| Formula | System | Theory | Remark | Coverage-averaged reaction energy, 0 → this coverage [eV] | Average ΔE of reaction over the coverage range from 16.3 per nm² to the present coverage [eV] |
|---|---|---|---|---|---|
| initially clean InP(110) after adsorption of 20.4 F atoms per nm² | reaction 1/2 F2(g) → F(surface), 1.47 nm² cell | r²SCAN+rVV10 | this method missed its lab check on metals; a rebuilt layer, which a real surface needn't reach | -3.49 | -3.47 |